Simulation summary

KIn₂Sb₂ [P6₃/mmc, #194] | r2SCAN+rVV10 | energy of formation: -0.32 eV/atom
Sc₃Al [P6₃/mmc, #194] | vdW-DF-cx | energy of formation: -0.28 eV/atom
Sr4TiN4 [P-1] | HSE06 hybrid DFT | energy of formation: -0.96 eV/atom
Er₃InN [Pm3̄m, #221] | DFT (PBEsol) | energy of formation: -1.12 eV/atom
La2Fe2Co15 [R-3m] | r2SCAN meta-GGA | energy of formation: -0.01 eV/atom
ordered TiGe₁.₅Si₀.₅ [C222₁, #20] | r2SCAN meta-GGA | energy of formation: -0.41 eV/atom
Ti₂PbSi₃ [Pmmn, #59] | r2SCAN meta-GGA | energy of formation: -0.21 eV/atom
Lu₄Zr₃O₁₂ [P1̄, #2] | r2SCAN meta-GGA | energy of formation: -3.82 eV/atom